First-principles data

| crystal | space group | case | theory | result |
|---|---|---|---|---|
| monoclinic hafnium oxide | - | Si_Hf-Sc_Hf, charge -2, C1 symmetry | PBEsol at r2SCAN's lattice | mean Si–O distance (defect Si to 3 O neighbours) 1.690 Å |
| beta-gallium oxide | C2/m | Si_Ga-C_O, charge 0, at a 3-fold site of O and a 4-fold site of Ga, C1 symmetry | HSE06 at r2SCAN's lattice | mean Si–O distance (defect Si to 3 O neighbours) 1.672 Å; C-Si bond distance at the defect site 1.774 Å |